Calculated properties

HISS gives SrCoRuGe<sub>2</sub> [I-4m2, no. 119] (remark: without LO-TO splitting) a top optical phonon of 326 cm-1.

GGA-PBEsol gives ordered Hf<sub>0.5</sub>Zr<sub>0.5</sub>O<sub>2</sub> [Cmmm, no. 65] (at 3 GPa) (remark: without LO-TO splitting) a top optical phonon of 800 cm-1.

PBEsol+D3(BJ) predicts that Hg3ZnTe4 [R3m] (remark: without LO-TO splitting) has a top optical phonon of 190 cm-1.

SOGGA gives HgAl<sub>2</sub> [Fm-3m, no. 225] (remark: without LO-TO splitting) a top optical phonon of 232 cm-1.

r²SCAN gives GdIr<sub>2</sub>Ga<sub>2</sub> [I4/mmm, no. 139] (remark: without LO-TO splitting) a top optical phonon of 260 cm-1.

r²SCAN gives ScAl<sub>5</sub>N<sub>6</sub> [P-4m2, no. 115] (+0.8% biaxial strain in the (110) plane) (remark: without LO-TO splitting) a top optical phonon of 853 cm-1.

r²SCAN gives Mg4CdTe5 [R3m] (remark: without LO-TO splitting) a top optical phonon of 281 cm-1.

r²SCAN+D3(BJ) predicts that ordered Ga<sub>0.25</sub>Al<sub>0.75</sub>N [R3m, no. 160] (remark: without LO-TO splitting) has a top optical phonon of 851 cm-1.

HSE gives AlB2-type YSi<sub>2</sub> (+1.2% uniaxial strain along [1-100]) (remark: without LO-TO splitting) a top optical phonon of 451 cm-1.

HSE predicts that TaNb<sub>2</sub>Au<sub>6</sub> [R-3m, no. 166] (at 8 GPa) (remark: without LO-TO splitting) has a top optical phonon of 202 cm-1.

r²SCAN predicts that PbMg<sub>2</sub>S<sub>2</sub>Se [Cmc2<sub>1</sub>, no. 36] (remark: without LO-TO splitting) has a top optical phonon of 362 cm-1.

rVV10 gives GeSSe [Pmn2<sub>1</sub>, no. 31] (remark: without LO-TO splitting) a top optical phonon of 323 cm-1.

MACE-MPA-0 (machine-learned potential) gives La3CuGe3 [Imm2] (-2% biaxial strain in the (001) plane) (remark: without LO-TO splitting) a top optical phonon of 213 cm-1.

PET-OMat-S (machine-learned potential) gives FeGa<sub>2</sub>Si [P6<sub>3</sub>/mmc, no. 194] (-2.4% biaxial strain in the (0001) plane) (remark: without LO-TO splitting) a top optical phonon of 414 cm-1.

r²SCAN gives Zr<sub>5</sub>W [C2/m, no. 12] (on the lattice of Ta5W) (remark: without LO-TO splitting) a top optical phonon of 232 cm-1.

PET-MAD-S 1.6 (machine-learned potential) predicts that BaCaCdP<sub>2</sub> [Cmc2<sub>1</sub>, no. 36] (remark: without LO-TO splitting) has a top optical phonon of 272 cm-1.